Calculations on vacancy-assisted Rh migration in NiSi (nickel silicide) [Pnma, orthorhombic] (on Ni's site, paired with a vacancy of Ni, axes b < a < c, rich limits set by the pure elements or spontaneous vacancies, ignoring other compounds) with RPBE on r2SCAN geometries (remark: the same calculation in r2SCAN missed its lab check; diffusion in real samples may be far faster) yield a diffusion activation energy at the equilibrium vacancy concentration under Ni-rich conditions of 4.19 eV and a diffusion activation energy at the equilibrium vacancy concentration under Si-rich conditions of 3.27 eV.
With PBEsol on r2SCAN geometries, we obtain for Ni migration by the vacancy mechanism in MoP [P-6m2] (on P's site, paired with a vacancy of P, rich limits set by the pure elements or spontaneous vacancies, ignoring other compounds) (remark: the same calculation in r2SCAN missed its lab check; an upper bound; diffusion in real samples may be far faster) a diffusion activation energy at the equilibrium vacancy concentration under Mo-rich conditions of 3.54 eV and a diffusion activation energy at the equilibrium vacancy concentration under P-rich conditions of 5.06 eV.
Calculations on vacancy-assisted Rh migration in MoC (molybdenum carbide) [P-6m2, hexagonal] (on Mo's site, paired with a vacancy of Mo, rich limits set by the pure elements or spontaneous vacancies, ignoring other compounds) with PBEsol on r2SCAN geometries (remark: the same calculation in r2SCAN missed its lab check; diffusion in real samples may be far faster) yield a diffusion activation energy at the equilibrium vacancy concentration under Mo-rich conditions of 9.33 eV and a diffusion activation energy at the equilibrium vacancy concentration under C-rich conditions of 8.88 eV.
With r2SCAN, we obtain for vacancy-assisted Ge migration in Ta<sub>2</sub>C (tantalum carbide) [P-3m1, trigonal] (on Ta's site, paired with a vacancy of Ta, rich limits set by the pure elements or spontaneous vacancies, ignoring other compounds) (remark: this method missed its lab check; diffusion in real samples may be far faster) a diffusion activation energy at the equilibrium vacancy concentration under Ta-rich conditions of 8.31 eV and a diffusion activation energy at the equilibrium vacancy concentration under C-rich conditions of 7.21 eV.
With optB86b-vdW on r2SCAN geometries, we obtain for vacancy-assisted Ir migration in TiSi (titanium silicide) [Pnma, orthorhombic] (on Si's site, paired with a vacancy of Si, axes b < c < a, rich limits set by the pure elements or spontaneous vacancies, ignoring other compounds) (remark: the same calculation in r2SCAN missed its lab check; an upper bound; diffusion in real samples may be far faster) a diffusion activation energy at the equilibrium vacancy concentration under Ti-rich conditions of 3.63 eV and a diffusion activation energy at the equilibrium vacancy concentration under Si-rich conditions of 5.17 eV.
Calculations on vacancy-assisted Pt migration in intermetallic RhAl [Pm-3m, cubic] (on Al's site, paired with a vacancy of Al, rich limits set by the pure elements or spontaneous vacancies, ignoring other compounds) with PBEsol on r2SCAN geometries (remark: the same calculation in r2SCAN missed its lab check; an upper bound; diffusion in real samples may be far faster) yield a diffusion activation energy at the equilibrium vacancy concentration under Rh-rich conditions of 2.68 eV and a diffusion activation energy at the equilibrium vacancy concentration under Al-rich conditions of 4.61 eV.
With RPBE on r2SCAN geometries, we obtain for vacancy-assisted Pd migration in ZrSi<sub>2</sub> (zirconium silicide) [Cmcm, orthorhombic] (on Si's site, paired with a vacancy of Si, axes c < a < b, rich limits set by the pure elements or spontaneous vacancies, ignoring other compounds) (remark: the same calculation in r2SCAN missed its lab check; diffusion in real samples may be far faster) a diffusion activation energy at the equilibrium vacancy concentration under Zr-rich conditions of 1.49 eV and a diffusion activation energy at the equilibrium vacancy concentration under Si-rich conditions of 2.31 eV.
Calculations on vacancy-assisted Pt migration in HfB<sub>2</sub> (hafnium boride) [P6/mmm, hexagonal] (on Hf's site, paired with a vacancy of Hf, rich limits set by the pure elements or spontaneous vacancies, ignoring other compounds) with PBEsol on r2SCAN geometries (remark: the same calculation in r2SCAN missed its lab check; may not be converged with the cell's size; an upper bound; diffusion in real samples may be far faster) yield a diffusion activation energy at the equilibrium vacancy concentration under Hf-rich conditions of 9.64 eV and a diffusion activation energy at the equilibrium vacancy concentration under B-rich conditions of 6.41 eV.
With PBEsol on r2SCAN geometries, we obtain for vacancy-assisted Ir migration in TaSi<sub>2</sub> (tantalum silicide) [P6<sub>2</sub>22, hexagonal] (on Si's site, paired with a vacancy of Si, rich limits set by the pure elements or spontaneous vacancies, ignoring other compounds) (remark: the same calculation in r2SCAN missed its lab check; diffusion in real samples may be far faster) a diffusion activation energy at the equilibrium vacancy concentration under Ta-rich conditions of 2.11 eV and a diffusion activation energy at the equilibrium vacancy concentration under Si-rich conditions of 2.98 eV.
With optB86b-vdW on r2SCAN geometries, we obtain for vacancy-assisted In migration in NbSi<sub>2</sub> (niobium silicide) [P6<sub>2</sub>22, hexagonal] (on Si's site, paired with a vacancy of Si, rich limits set by the pure elements or spontaneous vacancies, ignoring other compounds) (remark: the same calculation in r2SCAN missed its lab check; diffusion in real samples may be far faster) a diffusion activation energy at the equilibrium vacancy concentration under Nb-rich conditions of 2.28 eV and a diffusion activation energy at the equilibrium vacancy concentration under Si-rich conditions of 3.08 eV.
With r2SCAN, we obtain for vacancy-assisted K migration in MoN (molybdenum nitride) [Pnma, orthorhombic] (on Mo's site, paired with a vacancy of Mo, axes b < c < a, rich limits set by the pure elements or spontaneous vacancies, ignoring other compounds) (remark: this method missed its lab check; the perfect host can distort, which makes this less sure; a structure wasn't relaxed in its final electronic state; diffusion in real samples may be far faster) a diffusion activation energy at the equilibrium vacancy concentration under Mo-rich conditions of 2.97 eV and a diffusion activation energy at the equilibrium vacancy concentration under N-rich conditions of 1.95 eV.
With r2SCAN, we obtain for vacancy-assisted Ni migration in HfC (hafnium carbide) [Fm-3m, cubic] (on Hf's site, paired with a vacancy of Hf, rich limits set by the pure elements or spontaneous vacancies, ignoring other compounds) (remark: this method missed its lab check; a lower path may be missing; diffusion in real samples may be far faster) a diffusion activation energy at the equilibrium vacancy concentration under Hf-rich conditions of 10.74 eV and a diffusion activation energy at the equilibrium vacancy concentration under C-rich conditions of 9.29 eV.
Calculations on vacancy-assisted Os migration in intermetallic PtAl<sub>2</sub> [Fm-3m, cubic] (on Al's site, paired with a vacancy of Al, rich limits set by the pure elements or spontaneous vacancies, ignoring other compounds) with optB86b-vdW on r2SCAN geometries (remark: the same calculation in r2SCAN missed its lab check; diffusion in real samples may be far faster) yield a diffusion activation energy at the equilibrium vacancy concentration under Pt-rich conditions of 2.56 eV and a diffusion activation energy at the equilibrium vacancy concentration under Al-rich conditions of 3.88 eV.
With r2SCAN, we obtain for V migration by the vacancy mechanism in Re [P63/mmc] (on Re's site, paired with a vacancy of Re) (remark: this method missed its lab check on differences between solutes) an intrinsic diffusion activation energy (equilibrium vacancies) of 4.58 eV and an activation energy for diffusion with a frozen-in vacancy concentration of 1.32 eV.
Calculations on vacancy-assisted In migration in intermetallic Ru<sub>2</sub>Al<sub>3</sub> [I4/mmm, tetragonal] (on Al's site, paired with a vacancy of Al, rich limits set by the pure elements or spontaneous vacancies, ignoring other compounds) with RPBE on r2SCAN geometries (remark: the same calculation in r2SCAN missed its lab check; an upper bound; diffusion in real samples may be far faster) yield a diffusion activation energy at the equilibrium vacancy concentration under Ru-rich conditions of 2.81 eV and a diffusion activation energy at the equilibrium vacancy concentration under Al-rich conditions of 3.93 eV.
Calculations on vacancy-assisted Ta migration in NbN (niobium nitride) [P-6m2, hexagonal] (on Nb's site, paired with a vacancy of Nb, rich limits set by the pure elements or spontaneous vacancies, ignoring other compounds) with optB86b-vdW on r2SCAN geometries (remark: the same calculation in r2SCAN missed its lab check; diffusion in real samples may be far faster) yield a diffusion activation energy at the equilibrium vacancy concentration under Nb-rich conditions of 6.84 eV and a diffusion activation energy at the equilibrium vacancy concentration under N-rich conditions of 4.17 eV.
Calculations on vacancy-assisted Mn migration in intermetallic AuAl<sub>2</sub> [Fm-3m, cubic] (on Al's site, paired with a vacancy of Al, rich limits set by the pure elements or spontaneous vacancies, ignoring other compounds) with r2SCAN (remark: this method missed its lab check; diffusion in real samples may be far faster) yield a diffusion activation energy at the equilibrium vacancy concentration under Au-rich conditions of 2.22 eV and a diffusion activation energy at the equilibrium vacancy concentration under Al-rich conditions of 2.95 eV.
Calculations on vacancy-assisted Ca migration in Ag [Fm-3m, cubic] (on Ag's site, paired with a vacancy of Ag) with r2SCAN (remark: this method missed its lab check on differences between solutes) yield an intrinsic diffusion activation energy (equilibrium vacancies) of 1.22 eV and an activation energy for diffusion with a frozen-in vacancy concentration of 0.38 eV.
Calculations on vacancy-assisted Nb migration in HfN (hafnium nitride) [Fm-3m, cubic] (on Hf's site, paired with a vacancy of Hf, rich limits set by the pure elements or spontaneous vacancies, ignoring other compounds) with optB86b-vdW on r2SCAN geometries (remark: the same calculation in r2SCAN missed its lab check; diffusion in real samples may be far faster) yield a diffusion activation energy at the equilibrium vacancy concentration under Hf-rich conditions of 6.22 eV and a diffusion activation energy at the equilibrium vacancy concentration under N-rich conditions of 4.56 eV.
With RPBE on r2SCAN geometries, we obtain for vacancy-assisted K migration in MoSi<sub>2</sub> (molybdenum silicide) [I4/mmm, tetragonal] (on Si's site, paired with a vacancy of Si, rich limits set by the pure elements or spontaneous vacancies, ignoring other compounds) (remark: the same calculation in r2SCAN missed its lab check; may not be converged with the cell's size; diffusion in real samples may be far faster) a diffusion activation energy at the equilibrium vacancy concentration under Mo-rich conditions of 1.73 eV and a diffusion activation energy at the equilibrium vacancy concentration under Si-rich conditions of 2.42 eV.
Calculations on Al migration by the vacancy mechanism in Pd2Si [P-62m] (on Pd's site, paired with a vacancy of Pd, rich limits set by the pure elements or spontaneous vacancies, ignoring other compounds) with r2SCAN (remark: this method missed its lab check; diffusion in real samples may be far faster) yield a diffusion activation energy at the equilibrium vacancy concentration under Pd-rich conditions of 2.52 eV and a diffusion activation energy at the equilibrium vacancy concentration under Si-rich conditions of 1.48 eV.
With RPBE on r2SCAN geometries, we obtain for vacancy-mediated Os diffusion on the N sublattice in TiAlN<sub>2</sub> (titanium aluminum nitride) [I4<sub>1</sub>/amd, tetragonal] (an ordered alloy) (remark: the same calculation in r2SCAN missed its lab check; diffusion in real samples may be far faster) a diffusion activation energy at the equilibrium vacancy concentration, N<sub>2</sub> reference of 5.12 eV.
With PBEsol on r2SCAN geometries, we obtain for vacancy-assisted Mn migration in intermetallic Ni<sub>2</sub>Al<sub>3</sub> [P-3m1, trigonal] (on Al's site, paired with a vacancy of Al, rich limits set by the pure elements or spontaneous vacancies, ignoring other compounds) (remark: the same calculation in r2SCAN missed its lab check; an upper bound; diffusion in real samples may be far faster) a diffusion activation energy at the equilibrium vacancy concentration under Ni-rich conditions of 2.79 eV and a diffusion activation energy at the equilibrium vacancy concentration under Al-rich conditions of 3.82 eV.
With PBEsol on r2SCAN geometries, we obtain for vacancy-assisted Li migration in Ti<sub>2</sub>AlN (titanium aluminum nitride) [P6<sub>3</sub>/mmc, hexagonal] (on Al's site, paired with a vacancy of Al) (remark: the same calculation in r2SCAN missed its lab check; diffusion in real samples may be far faster) a diffusion activation energy at the equilibrium vacancy concentration, bulk Al reference of 4.04 eV.
Calculations on Zn migration by the vacancy mechanism in V2AlC [P63/mmc] (on Al's site, paired with a vacancy of Al) with RPBE on r2SCAN geometries (remark: the same calculation in r2SCAN missed its lab check; diffusion in real samples may be far faster) yield a diffusion activation energy at the equilibrium vacancy concentration, bulk Al reference of 3.44 eV.
Calculations on Bi migration by the vacancy mechanism in ScAl [Pm-3m] (on Al's site, paired with a vacancy of Al, rich limits set by the pure elements or spontaneous vacancies, ignoring other compounds) with optB86b-vdW on r2SCAN geometries (remark: the same calculation in r2SCAN missed its lab check; the whole cell distorts, so it may depend on the cell's size; an upper bound; diffusion in real samples may be far faster) yield a diffusion activation energy at the equilibrium vacancy concentration under Sc-rich conditions of 2.57 eV and a diffusion activation energy at the equilibrium vacancy concentration under Al-rich conditions of 3.52 eV.
With optB86b-vdW on r2SCAN geometries, we obtain for V<sub>Si</sub> migration in RhSi (rhodium silicide) [Pnma, orthorhombic] (self-diffusion, axes b < a < c, rich limits set by the pure elements or spontaneous vacancies, ignoring other compounds) (remark: the same calculation in r2SCAN missed its lab check; a lower path may be missing; diffusion in real samples may be far faster) a diffusion activation energy at the equilibrium vacancy concentration under Rh-rich conditions of 2.65 eV and a diffusion activation energy at the equilibrium vacancy concentration under Si-rich conditions of 4.22 eV.
Calculations on vacancy-assisted Y migration in ZrN (zirconium nitride) [Fm-3m, cubic] (on Zr's site, paired with a vacancy of Zr, rich limits set by the pure elements or spontaneous vacancies, ignoring other compounds) with RPBE on r2SCAN geometries (remark: the same calculation in r2SCAN missed its lab check; diffusion in real samples may be far faster) yield a diffusion activation energy at the equilibrium vacancy concentration under Zr-rich conditions of 6.03 eV and a diffusion activation energy at the equilibrium vacancy concentration under N-rich conditions of 4.06 eV.
Calculations on vacancy-assisted Cu migration in TaN (tantalum nitride) [P-62m, hexagonal] (on Ta's site, paired with a vacancy of Ta, rich limits set by the pure elements or spontaneous vacancies, ignoring other compounds) with optB86b-vdW on r2SCAN geometries (remark: the same calculation in r2SCAN missed its lab check; may not be converged with the cell's size; diffusion in real samples may be far faster) yield a diffusion activation energy at the equilibrium vacancy concentration under Ta-rich conditions of 6.70 eV and a diffusion activation energy at the equilibrium vacancy concentration under N-rich conditions of 4.02 eV.
Calculations on vacancy-assisted Cd migration in W [Pm-3n, cubic] (on W's site, paired with a vacancy of W) with RPBE on r2SCAN geometries (remark: the same calculation in r2SCAN missed its lab check on differences between solutes) yield an intrinsic diffusion activation energy (equilibrium vacancies) of 5.87 eV and an activation energy for diffusion with a frozen-in vacancy concentration of 2.40 eV.
With optB86b-vdW on r2SCAN geometries, we obtain for vacancy-assisted Co migration in Al [Fm-3m, cubic] (on Al's site, paired with a vacancy of Al) (remark: the same calculation in r2SCAN missed its lab check on differences between solutes) an intrinsic diffusion activation energy (equilibrium vacancies) of 1.87 eV and an activation energy for diffusion with a frozen-in vacancy concentration of 1.35 eV.
With RPBE on r2SCAN geometries, we obtain for Cd migration by the vacancy mechanism in NiSi2 [Fm-3m] (on Si's site, paired with a vacancy of Si, rich limits set by the pure elements or spontaneous vacancies, ignoring other compounds) (remark: the same calculation in r2SCAN missed its lab check; an upper bound; diffusion in real samples may be far faster) a diffusion activation energy at the equilibrium vacancy concentration under Ni-rich conditions of 1.35 eV and a diffusion activation energy at the equilibrium vacancy concentration under Si-rich conditions of 1.82 eV.